Q: What does r2SCAN+rVV10 give for the reaction Ge2H6(g) → GeH3* + GeH3* (dissociative adsorption) at two neighbouring top atoms (bare Si and bare Si) on H-terminated Si(111) except at the reaction site (1.15 nm² cell) (remark: not checked against measurements)?
A: The pre-reaction adsorption energy, negative when bound is -0.37 eV and the reaction energy relative to the separated reactants is -2.79 eV.

Q: What does RPBE//r2SCAN+rVV10 give for the etch step (*O)3Ti(OH) + HF(g) → (*O)3TiF + H2O(g) (HF replacing OH; Ti in place of the reacting Si atom) on α-cristobalite SiO2(101) surface with 4.9 single silanols/nm² (1.63 nm² cell) (remark: not checked against measurements; a lower adsorbed state, with the proton already passed, may exist)?
A: The initial-state adsorption energy E_ad (negative for binding) is -0.39 eV.